## a-SiO2 (4.1 F/nm²), etch step (*O)SiF3 + FNO(g) → *ONO + SiF4(g) (FNO breaking the last Si-O back bond; once the site has reacted with 2 HF), initial d(Si-F) = 1.56, 1.57, 1.57 Å and d(Si-O) = 1.60 Å at the reacting Si, 1.60 Å bond broken, cell area 1.45 nm²
HSE06-D3(BJ)//r2SCAN+rVV10 with a ωB97M-V cluster correction results
remark: r2SCAN+rVV10 missed its lab check on barriers; a lower path may exist; one patch of a glass that a learned potential made; one site of one small amorphous model; the surface is metastable, as it has a lower form
forward barrier from the adsorbed state: 0.67 eV
transition-state energy minus the sum of the isolated reactant energies: 0.33 eV
transition-state energy relative to the adsorbed products: 0.13 eV